Crystal & Symmetry & Theory & Formation energy [eV per atom] & expt. \\
\hline
monoclinic WO2 & P21/c & DFT-r2SCAN & -2.10 & formation enthalpy = -570 kJ/mol, or -1.97 eV/atom (298 K) \\
AlV2O6 & P42/mnm & DFT-r2SCAN & -2.72 & - \\
Rb-Ag-Au compound RbAg3Au2 & P6/mmm & DFT-r2SCAN & -0.12 & - \\
In2 Li4 N8 Sn1 Zn5 & P-42m & DFT-HSE06 & -0.10 & - \\
O1 S1 Si1 & P41 & DFT-r2SCAN & -1.73 & - \\
YCdZn2P3 & Cmc21 & r2SCAN+rVV10 & -0.70 & - \\
In16O17 (indium oxide) & Cm & DFT-r2SCAN & -1.55 & - \\
ZrSi & F-43m & r2SCAN+rVV10 & 0.38 & ZrSi (phase not stated): formation enthalpy = -147.8 kJ/mol \\
K6O (potassium oxide) & I4/mmm & DFT-r2SCAN & -0.48 & - \\
MgCd3Sb2As6 & P1 & r2SCAN+rVV10 & -0.17 & - \\
K2NiF4-type Ba2SnO4 & - & DFT-r2SCAN & -2.61 & - \\
Li2TeO3 & P-1 & r2SCAN+D4 & -1.80 & - \\